| formula | system | method | remark | quadrupole coupling C_Q of ¹⁷O [MHz] |
|---|---|---|---|---|
| amorphous InGaZnO4 | O atom (bonded to 2 Ga and 1 Zn; to 1 In, 1 Ga and 1 Zn without the defect; 3.66 Å from the defect) at an O vacancy holding two H (charge 0; as one H on metal and a hydroxyl; the missing O was bonded to 3 In; nearest metals In at 2.0 Å, In at 2.1 Å, In at 2.3 Å, Zn at 3.0 Å and Zn at 3.2 Å) | LAK on r2SCAN geometries | such values missed their lab check; a learned potential made the glass; it may ionize in a larger cell; includes a lasting rearrangement of the glass | 4.43 |